Simulation summary

formula  system  functional  remark  effective formation energy (against the bulk, stoichiometric crystal at 300 °C) [eV]
Rh(ads) on the MnP-type RhSi(011) surface (Si termination)  without reconstruction, thermodynamically most stable termination  DFT (r2SCAN)  not checked against measurements; may include the magnetism of the slab's underside; uses lower magnetic states in which it wasn't relaxed  1.41
silicon adatom on the silicon-terminated (101̄1) face of C40-phase NbSi₂  bulk-truncated surface  RPBE  not checked against measurements; its lowest form is Si vacancy plus 2 × Si adatom; may depend on the cell's size; may not be converged with the cell's size; uses lower magnetic states in which it wasn't relaxed; another, rearranged cut of this plane is lower; this ideal face wouldn't be stable in equilibrium  -0.55